According to r2SCAN+rVV10, SnV4Te8 [F-43m, no. 216] has an electrons per atom (filled shells, Sn 5s) of 1.5, a band centre from the Fermi level (filled shells, Sn 5s) of -8.20 eV, an electrons per atom (filled shells, Sn 5p) of 2.3, an electrons per atom (filled shells, V 3d) of 3.8, a band centre from the Fermi level (filled shells, V 3d) of -1.55 eV and an electrons per atom (filled shells, Te 5s) of 1.8.

According to r2SCAN+rVV10, Cs2CdBiH [P21/m, no. 11] has an electrons per atom (filled shells, Cs 5p) of 6.0, a band centre from the valence band top (filled shells, Cs 5p) of -9.39 eV, an electrons per atom (filled shells, Cd 4d) of 10, a band centre from the valence band top (filled shells, Cd 4d) of -8.54 eV, an electrons per atom (filled shells, Bi 6s) of 1.8 and a band centre from the valence band top (filled shells, Bi 6s) of -9.61 eV.

According to r2SCAN+U, AcNpO4 [C2/c, no. 15] has an electrons per atom (filled shells, Ac 6d) of 1.0, a band centre from the valence band top (filled shells, Ac 6d) of -3.45 eV, an electrons per atom (filled shells, Ac 5f) of 0.4, a band centre from the valence band top (filled shells, Ac 5f) of -2.74 eV, an electrons per atom (filled shells, Np 6d) of 1.5 and a band centre from the valence band top (filled shells, Np 6d) of -3.90 eV.

At the DFT (r2SCAN) level, Ag2GaAl3 [P21/m, no. 11] shows an electrons per atom (filled shells, Ag 4d) of 9.7, a band centre from the Fermi level (filled shells, Ag 4d) of -5.93 eV, an electrons per atom (filled shells, Ga 4s) of 1.2, a band centre from the Fermi level (filled shells, Ga 4s) of -6.39 eV, an electrons per atom (filled shells, Ga 4p) of 2.2 and a band centre from the Fermi level (filled shells, Ga 4p) of -3.92 eV.